First-principles data

Formula; Symmetry; System; Functional; Remark; Result
Hf3ZrCr2Mn6; R3m; -; LDA; doubtful: it includes the strain energy of another functional's geometry; energy of mixing from Zr2CrMn3 and Hf2CrMn3 in the R-3m structure 0.465 meV/atom
zirconium monophosphide (ZrP); R3m; neutral Zr self-interstitial, 28-atom cell; PBEsol; -; density of states within about 0.4 eV of the Fermi level 0.365 states/eV per atom
titanium disulphide (TiS2); P63mc; sheet, 3 layers; optPBE-vdW; doubtful: the smearing may have much effect on the result; electron affinity 5.96 eV
TiTaMo4; Cmmm; (100) surface, 6.7 Å film; r²SCAN; -; surface energy 2.97 J/m²
Pd4Cu3Sn2; C2/m; neutral Sn on the Cu site (next to 8 Pd and 4 Sn), 36-atom cell; r²SCAN; -; density of states within about 0.4 eV of the Fermi level 0.344 states/eV per atom
Pt3In2; P63/mmc; substitutional Cd on the In site (site 2 of 3), 1 in 16; r²SCAN; -; density of states within about 0.4 eV of the Fermi level 0.264 states/eV per atom
CrCo3; -; (0001) film, about 8 Å thick; PBEsol; doubtful; "lattice constant a 4.904 Å; mean distance to the nearest neighbour 2.375 Å; height between the outermost atoms 5.834 Å"
Ni4GeSi3(100) surface; Pmn21; 8.3 Å film; r²SCAN; -; calculated band gap 0.00 eV